{"compound": "hexagonal TiCu", "space_group": "No. 187", "system": "at p = 7.5 GPa", "method": "RPBE", "density of states within about 0.2 eV of the Fermi level [states/eV per atom]": 1.123, "mean Fermi velocity [10⁵ m/s]": 2.827}